formula; symmetry; theory; Seebeck coefficient α with DOS-proportional scattering at an n-type doping level of 10²¹ cm⁻³ and 600 K [μV K⁻¹]; Seebeck coefficient at 600 K and a hole concentration of 10²¹ cm⁻³ with a scattering rate proportional to the density of states [μV K⁻¹]
KAg3TiSe4; P-43m, cubic; scattering in proportion to the density of states in r2SCAN with spin-orbit coupling; -75; 70